native copper oxide modeled as Cu2O(100) with 5.6 bridging OH nm⁻², reaction Ru(EtCp)2 → Ru(EtCp)* + EtCp* (Ru(EtCp)2 = bis(ethylcyclopentadienyl)ruthenium), simulation cell cross-section 1.43 nm²
functional: r2SCAN+rVV10
length of the new Ru-O bond in the product: 2.27 Å
length of the new C-Cu bond in the product: 1.99 Å

methylated amorphous SiO2 (a model of SiOCH), with 2.8 Si-CH3 and 1.4 OH per nm², reaction O-H* + Ru(EtCp)(dmpd) → O-Ru(dmpd)* + EtCpH (Ru(EtCp)(dmpd) = (2,4-dimethylpentadienyl)(ethylcyclopentadienyl)ruthenium), 1.45 nm² cell
functional: r2SCAN+rVV10
remark: one patch of a glass that a learned potential made; the slab may have a lower form
length of the new Ru-O bond in the product: 1.96 Å